Simulation summary

diamond cubic Si in Fd-3m, Pd on Si's site, charge +1, spin 1/2, about C3v symmetry, nucleus: Si with 3 Si at 2.34 to 2.38 Å and 1 Pd at 2.38 Å, 3.99 Å from the atom with the most spin, mean of 3 alike by PBEsol on HSE06 geometries => net spin on the atom (in its Voronoi cell) 0.038 electrons
zinc-blende AlAs in F-43m, Ni_i defect, neutral by HSE06 (partly with r2SCAN force constants) + T-matrix (remark: not checked against measurements; rough, as an atom is too loosely held to be harmonic) => resonant phonon-scattering frequency 1.8 THz
a-SiN:H ([H] = 20 at.%, cell composition Si44N62H26), one CO molecule, at one cell's lowest site, centred 2.99 Å from the nearest atom of the undisturbed glass, closest contact C to H 2.55 Å, at rest by r2SCAN+rVV10 (remark: the glass is a bond-switching model; for the intact gas, which may also react with the glass) => Bader charge of the molecule -0.01 e, bond length in the molecule 1.136 Å, largest displacement of an atom of the glass 0.05 Å, strain energy of the glass 0.00 eV
C in Fd-3m, vacancy of C next to interstitial H, in its lowest form at each charge by r2SCAN => lowest principal value of the elastic dipole (positive if it expands the crystal) (charge +1, Fermi level at the valence band top) 2.3 eV, middle principal value of the elastic dipole (positive if it expands the crystal) (charge +1, Fermi level at the valence band top) 2.5 eV, highest principal value of the elastic dipole (positive if it expands the crystal) (charge +1, Fermi level at the valence band top) 15.4 eV
a-Ga2O3 with interstitial H, 180-atom sample no. 4 by DD-PBE0 + transition-state theory with r2SCAN prefactors (remark: a learned potential made the glass; the activation energy is too high, to judge by measurements) => activation energy of the defect's diffusivity (charge +1, 100 to 400 °C) 1.19 eV, log10 of the diffusivity's Arrhenius prefactor in cm²/s (charge +1, 100 to 400 °C) -1.9
gas-phase dissociation PMe2(NCO)⁻ (in loosely held pieces) → PMe(NCO)⁻ + CH3 by ωB97M-V//ωB97X-D3(BJ) (remark: not checked against measurements; the ion is at best metastable; a dipole-bound anion wouldn't show in this basis) => dissociation energy at 0 K 1.85 eV
vacuum-separated HfO2 (001) slab containing 6 cation planes and constructed from the tetragonal structure (space group P42/nmc), indexed on a 3.6 × 3.6 × 5.2 Å cell, with 4 H2O taken up on each face per 25 Å² cell by r2SCAN+rVV10 (remark: not checked against measurements; the film left that phase as it relaxed, and what it became depends on the search; some molecules are loosely bound and turn easily; sensitive to the arrangement of H; the k-mesh can miss a band edge) => ionisation energy (face with the higher vacuum level) 7.02 eV, ionisation energy (face with the lower vacuum level) 5.75 eV, electron affinity (face with the higher vacuum level) 2.26 eV, electron affinity (face with the lower vacuum level) 0.99 eV, theoretical band gap (counting any surface states) 4.76 eV
amorphous indium gallium zinc oxide (In:Ga:Zn = 3:1:1 in atomic ratio) with interstitial fluorine, Fermi level at the conduction band minimum, against ½F2 by HISS (remark: a learned potential made the glass; not checked against measurements) => standard deviation over sites of the formation energy (charge -1) 0.25 eV